First-principles data

According to r²SCAN+rVV10, a hexagonal wurtzite Ga₀.₆₇Sc₀.₃₃N(0001) slab between the C-terminated (111) surfaces of two TiC electrodes shorted together (8 cation planes thick, ordered alloy with zigzag chains of the rarer cation, rock-salt TiC strained to fit the film, single domain, at the interface that the polarization points away from) (remark: not checked against measurements; the electrode is strained by up to 6.3%; an electrode reconstructed; an interface reacted) has an interfacial Sc–Ti contact density (Sc in the film, Ti in the electrode) of 10.6 per nm², a shortest Sc(film)–Ti(electrode) distance of 3.27 Å and a ⟨d⟩ of Sc(film)–Ti(electrode) contacts of 3.47 Å.